Computed values

At the DFT-PBEsol level, a neutral Cᵢ center in La₆In₂NO (Fm-3m, cubic) (40-atom simulation cell) shows a density of states within about 0.4 eV of the Fermi energy of 0.574 states/eV per atom.
According to optB88-vdW, a neutral Ta-on-W antisite (site 4 of 6) in TaNbW14 (Cmmm) (32-atom cell, from the pure elements) (remark: doubtful: it includes the strain energy of another functional's geometry) has a formation enthalpy of -0.33 eV.
According to BEEF-vdW, SrCaInN (001) (Cmcm, orthorhombic) (slab thickness = 7.4 Å) has an electron work function of 3.26 eV.
According to HISS, vanadium (11-20) (Im-3m, cubic) (slab thickness = 10.7 Å) has an electron work function of 5.02 eV. In experiments on V (Im-3m), the work function is 4.3 eV (bulk).
At the DFT-PBEsol level, Ta substituting for Cr in C15 NbCr2 (Fd-3m) (1 in 16) shows a substitution energy E_sub of 0.41 eV.
At the MACE-MPA-0 (machine-learned potential) level, VCo4Ga3 (I4/mmm) shows a G_H of 59.73 GPa, a Young's modulus (Voigt–Reuss–Hill average) of 161.9 GPa, a C11 of 301.3 GPa, a C12 of 86.32 GPa, a C13 of 176.4 GPa and a C33 of 197.4 GPa.
At the rev-vdW-DF2 level, a neutral As-on-Pt antisite in YPtAs (P63/mmc) (36-atom cell, from the pure elements) (remark: doubtful: it includes the strain energy of another functional's geometry) shows a formation enthalpy of 2.22 eV.
According to hybrid DFT (HSE06), Y₃Rh₂Au₃ (10-10) (P-62m, hexagonal) (slab thickness = 18.5 Å) has an electron work function of 3.34 eV.